DFT results

- gas-phase dissociation Mo(CO)3(PMe3) → Mo(CO)2(PMe3) + CO: ωB97M-V//ωB97X-D3(BJ) (remark: not checked against measurements) bond dissociation energy at 0 K 1.78 eV
- gas-phase dissociation AlF3(NCMe) → AlF3 + MeCN, NCMe: acetonitrile: r2SCAN-D4//ωB97X-D3(BJ) (remark: not checked against measurements) bond dissociation energy at 0 K 1.40 eV
- gas-phase dissociation MoCl3(NEt2) → MoCl2(NEt2) + Cl: PBE0-D3(BJ)//ωB97X-D3(BJ) (remark: not checked against measurements) bond dissociation energy at 0 K 3.42 eV
- the gas-phase dissociation GeH3(NHtBu) → GeH2(NHtBu) + H: B2GP-PLYP-D3(BJ)//ωB97X-D3(BJ) (remark: not checked against measurements) bond dissociation energy at 0 K 3.33 eV
- the gas-phase dissociation 1-C4F8 → CF2CFCF2 + CF3, parent molecule: octafluoro-1-butene: r2SCAN-D4//ωB97X-D3(BJ) (remark: not checked against measurements) bond dissociation energy at 0 K 3.27 eV
- gas-phase dissociation iBu → iPr + CH2, parent molecule: isobutyl radical: r2SCAN-D4//ωB97X-D3(BJ) (remark: not checked against measurements) bond dissociation energy at 0 K 3.81 eV
- the gas-phase dissociation FeO(OH) → Fe(OH) + O: B2GP-PLYP-D3(BJ)//ωB97X-D3(BJ) (remark: not checked against measurements; a ground state's spin is unsure) bond dissociation energy at 0 K 4.45 eV
- gas-phase dissociation AlH3(py) → AlH2(py) + H, py: pyridine: ωB97M-V//ωB97X-D3(BJ) (remark: not checked against measurements) bond dissociation energy at 0 K 3.38 eV
- the gas-phase dissociation AlMe2(OtBu) → AlMe(OtBu) + CH3: B2GP-PLYP-D3(BJ)//ωB97X-D3(BJ) (remark: not checked against measurements) bond dissociation energy at 0 K 3.44 eV
- the gas-phase dissociation InBr3(NHMe2) → InBr2(NHMe2) + Br: ωB97M-V//ωB97X-D3(BJ) (remark: not checked against measurements) bond dissociation energy at 0 K 3.48 eV
- gas-phase dissociation c-C4H2F4 → C4H2F3 (SMILES F[C]1C=CC1(F)F) + F, parent molecule: 3,3,4,4-tetrafluorocyclobutene: PBE0-D3(BJ)//ωB97X-D3(BJ) (remark: not checked against measurements) bond dissociation energy at 0 K 4.70 eV
- gas-phase dissociation IrCp(CO)(NMe3) → IrCp(NMe3) + CO: PBE0-D3(BJ)//ωB97X-D3(BJ) (remark: not checked against measurements) bond dissociation energy at 0 K 3.03 eV
- the gas-phase dissociation GeMe2I2 → GeMeI2 + CH3: ωB97M-V//ωB97X-D3(BJ) (remark: not checked against measurements) bond dissociation energy at 0 K 3.19 eV
- gas-phase dissociation ReO(NMe2) → Re(NMe2) + O: CCSD(T)//ωB97X-D3(BJ) (remark: not checked against measurements; some of this molecule's thresholds have a large triples correction) bond dissociation energy at 0 K 6.93 eV
- gas-phase dissociation RuCpEt(CO)2 → RuEt(CO)2 + Cp: PBE0-D3(BJ)//ωB97X-D3(BJ) (remark: not checked against measurements) bond dissociation energy at 0 K 3.64 eV
- gas-phase bond fission of BBr3 yielding BBr2 + Br: PBE0-D3(BJ)//ωB97X-D3(BJ) (remark: not checked against measurements) bond dissociation energy at 0 K 4.19 eV